rev-vdW-DF2 predicts that MeCp-precovered Ir(111) (1.9 ligands/nm²) with adsorbed NO (cell cross-section 1.61 nm^2) has a shortest N–Ir bond length between adsorbate and surface of 2.06 angstrom and a d(N–O) in the adsorbate of 1.24 angstrom.